Computed values

| formula | case | method | Co-Co bond length (min) [angstrom] | largest bond length d(Co–Co) [angstrom] | Co(surface)-C(adsorbate) bond distance [angstrom] |
|---|---|---|---|---|---|
| clean (0001) surface of cobalt | surface Co atom (bonded to 9 Co, and to C of the adsorbate; 0.4 Å above the adsorbate-free surface's top heavy atom) beside intact adsorbed 1,3-dimethylimidazol-2-ylidene, adsorption density 1.19 nm⁻² | r²SCAN+rVV10 | 2.48 | 2.64 | 1.96 |